Calculated properties

Sr$_{5}$CaZn$_{4}$ (110) surface [P4/mmm], 10.9 Å film | LDA | E$_{surf}$ 0.84 J/m²